Calculated properties

Within HSE06 on r2SCAN geometries, an O atom (bonded to 2 In and 1 Ga at 1.90 to 2.16 Å) in amorphous In-Ga-Zn oxide (In:Ga:Zn = 3:2:1) (defect-free, quenched sample 4) (remark: such values missed their lab check; a learned potential made the glass) is found to have a NQCC C_Q for ¹⁷O of 4.04 MHz. Within LAK on r2SCAN geometries, an O atom (bonded to 2 Ga and 1 Zn; 2.79 Å from the defect) at an O vacancy with one H 3.2 Å away (charge -1; as H on metal; the missing O was bonded to 1 In, 1 Ga and 2 Zn; the metals nearest to the vacant site are Ga at 1.5 Å, In at 1.9 Å, Zn at 2.2 Å, In at 3.0 Å and In at 3.6 Å) in a-InGaZnO (In:Ga:Zn = 2:1:2) (remark: such values missed their lab check; a learned potential made the glass; metals trap two of the electrons, and in HSE06 such forms are almost never as stable as charge +1) is found to have a NQCC C_Q for ¹⁷O of 4.66 MHz.